Calculated properties

compound  symmetry  system  theory  remark  result  measured
La4NiIn3  Pmm2  -  r²SCAN  -  ΔEf -0.48 eV/atom  -
MgYCuZn  F-43m, no. 216  -  HSE  -  average DOS within approximately ±0.2 eV of the Fermi level 0.474 states/eV per atom; average vF 6.037 10⁵ m/s; GH 33.16 GPa; Young's modulus (Voigt–Reuss–Hill average) 84.89 GPa; elastic constant C11 98.67 GPa; elastic constant C12 47.03 GPa  -
Ag3PO4  I-42m, no. 121  -  r²SCAN  doubtful  mean clamped-ion dielectric constant 3.986; isotropically averaged refractive index n(λ → ∞) 1.996  Ag3PO4 (cubic, H2_1 type): refractive index = 1.975 (at 589 nm)
Rb6Te2SeS  P3, no. 143  -  HSE  -  calculated Eg^dir 2.708 eV  -
CrAlH6  R-3  -  AK13  -  calculated energy gap 2.34 eV  -
Mg4RhCu  I422  -  AM05  -  calculated energy gap 0.00 eV  -
Al2SSe2  Cm, no. 8  -  GGA-PBEsol  -  electron band mass 0.38 m_0  -
WMoN  P4/nmm, no. 129  -  r²SCAN  -  ρ0 × λ (∥ c) 29.40 10⁻¹⁶ Ω m²  -
V3WGa2C2  P3m1, no. 156  -  PET-OMat-S (machine-learned potential)  -  GH 116.1 GPa; Young's modulus (Voigt–Reuss–Hill average) 285.3 GPa; elastic constant C11 311.4 GPa; elastic constant C12 88.42 GPa; elastic constant C13 120.9 GPa; elastic constant C33 295.1 GPa  -
RbK3N4F2  Cm, no. 8  at 10 GPa  r²SCAN  without LO-TO splitting  ω_max(Γ) 1981 cm⁻¹  -
Cs2MgCdAs2  P-4m2, no. 115  -  r²SCAN  -  hole effective mass (harmonic mean over directions) 0.552 m_0  -
TaSiBi  P4/nmm  -  optB88-vdW  doubtful  average DOS within approximately ±0.2 eV of the Fermi level 0.364 states/eV per atom  -
CaGa2Si2  P-3m1, no. 164  -  HSE  -  ΔEf -0.23 eV/atom  -
CdIr2Sn2  P-3m1  +2% biaxial strain in the (0001) plane  HSE  without LO-TO splitting  ω_max(Γ) 208 cm⁻¹  -
SrGeP2O8  C2/m, no. 12  ε_[010] = -1%, uniaxial  r²SCAN  -  E_strain 0.914 meV/atom; stress along the uniaxial loading direction (positive for tension) -2.400 GPa  -
SrCO3  R3m, no. 160  -2.25% isotropic strain within the (11-20) plane  HSE06+BSE  -  binding energy Eb of the lowest-energy direct exciton 2.172 eV; BSE refractive index at 589 nm 1.773  unstrained SrCO3 (Pnma): refractive index = 1.61 (at 589 nm)